First-principles data

r2SCAN meta-GGA predicts that interstitial Pd diffusion in TaN [P-6m2] has a Bader charge on Pd at the saddle point of -0.33 e, a magnetic moment of Pd at the transition state of 0 μB, a defect relaxation volume in the saddle-point configuration of 28.3 Å3, a nearest palladium-nitrogen distance at the transition state of 1.94 Å and a nearest palladium-tantalum distance at the transition state of 2.30 Å.